Simulation summary

MgZnS2 (Pnma), (001) surface, 20.6 Å film by PET-OMat-S (machine-learned potential) => surface energy per unit area 0.43 J m-2